Simulation summary

According to transition-state theory on HSE06-D3(BJ)//r2SCAN+rVV10 with a ωB97M-V cluster correction, the reaction Y-O-H* + AlMe3 → Y-O-AlMe2* + CH4 (next cycle's ligand exchange; following O-H* + YCp3 → O-Y(C5H5)2* + CpH and then O-Y(C5H5)2* + H2O → O-Y(C5H5)(OH)* + CpH and then O-Y(C5H5)(OH)* + H2O → O-Y(OH)2* + CpH; the grafted Y is bonded to three O and one OH of the surface) on α-cristobalite SiO2(101) slab with 4.9 single Si–OH groups per square nanometer of surface (1.63 nm² supercell) (remark: r2SCAN+rVV10 missed its lab check on barriers; a surface group had already gained or lost an atom, unlike in the equation; the starting fragment isn't quite the equation's) has a log10 of the rate constant of crossing the barrier in s⁻¹ (from the adsorbed state, 100 °C) of -4.4, a log10 of the rate constant of crossing the barrier in s⁻¹ (from the adsorbed state, 200 °C) of -0.7, a log10 of the rate constant of crossing the barrier in s⁻¹ (from the adsorbed state, 300 °C) of 1.7 and a log10 of the rate constant of crossing the barrier in s⁻¹ (from the adsorbed state, 400 °C) of 3.4.